Ar_i^{0} in Cs1 Cu1 Se4 (space group #19) (48-atom cell, chemical potentials of the pure elements) was studied in DFT-PBEsol, where its defect formation energy equals 1.30 eV.

Within DFT-PBEsol, Hg_Sn^{0} in Hg1 S1 Sn1 (space group #2) (36-atom supercell) is found to have a mean outward shift of the defect site's first shell of neighbours of 0.125 Å and a largest shift of a host atom of 0.308 Å.

A neutral O vacancy (site 1 of 6) in Ta2NbVO10 (space group Amm2) (28-atom cell) was studied in PBEsol+DMFT, where its largest lasting moment of a d shell in the paramagnet equals 0.964 μB and its largest instantaneous moment of a d shell equals 1.569 μB.

Within hybrid DFT (HSE06), Nb_Zr (site 1 of 4) in Te6 Zr5 (space group #164) (1/15 substitution) is found to have a density of states within about 0.4 eV of the Fermi level of 0.444 states/eV per atom.

Within mBEEF, Tl2HgSnTe4 (space group I-42m) (remark: doubtful: it includes the strain energy of another functional's geometry) is found to have an energy of formation of -0.25 eV per atom.

Ge1 Os1 (space group #198) was studied in TM, where its hole mass (harmonic mean over directions) equals 1.410 m_e and its median energy of the optical transitions equals 2.269 eV.

Pb_Ag in Ag1 Au2 In1 Sb2 (space group #115) (1/4 substitution) was studied in hybrid DFT (HSE06) (remark: doubtful), where its density of states within about 0.4 eV of the Fermi level equals 0.303 states/eV per atom.

Hf_Ta in Mo2 Ta2 W3 (space group #12) (1/8 substitution) was studied in DFT-PBEsol, where its substitution energy equals 0.64 eV.